compound & space group & system & theory & result \\
\hline
LaScNi2Sn2 & P-3m1 & at 3 GPa & HSE06 & wavenumber of the lowest-lying optical phonon at the Brillouin zone centre (negative if imaginary) 97.40 cm-1 \\
La$_{4}$P$_{3}$Se & No. 139 & - & PBEsol & wavenumber of the lowest-lying optical phonon at the Brillouin zone centre (negative if imaginary) 85.80 cm-1; basal-plane resistivity due to electron-phonon scattering at 300 K 23.17 μΩ-cm; phonon resistivity ρ$_{ph}$ parallel to c at T = 300 K 26.33 μΩ-cm; electron-phonon coupling strength λ 0.197; average distance an electron travels between collisions at 300 K 12.41 nm \\
Ru & - & +3% uniaxial strain along [0001], other dimensions held & EAM (force field) & wavenumber of the lowest-lying optical phonon at the Brillouin zone centre (negative if imaginary) 179.8 cm-1 \\
NbAl$_{2}$Mn$_{3}$ intermetallic & No. 123 & on the lattice of HfAl2Mn3 & HSE06 & wavenumber of the lowest-lying optical phonon at the Brillouin zone centre (negative if imaginary) 107.5 cm-1 \\
barium selenide Ba$_{2}$Se$_{3}$ & No. 109 & - & PBEsol & wavenumber of the lowest-lying optical phonon at the Brillouin zone centre (negative if imaginary) 28.91 cm-1 \\
Si$_{4}$GeC$_{3}$ & No. 215 & +1.6% biaxial strain in the (001) plane & r2SCAN & wavenumber of the lowest-lying optical phonon at the Brillouin zone centre (negative if imaginary) 215.6 cm-1 \\
3R-NbS$_{2}$ & - & +1.5% shear strain between [11-20] and [1-100] & HSE06+D3(BJ) & wavenumber of the lowest-lying optical phonon at the Brillouin zone centre (negative if imaginary) 236.9 cm-1 \\
InAl$_{3}$SbAs$_{3}$ & No. 156 & - & r2SCAN & wavenumber of the lowest-lying optical phonon at the Brillouin zone centre (negative if imaginary) 40.60 cm-1 \\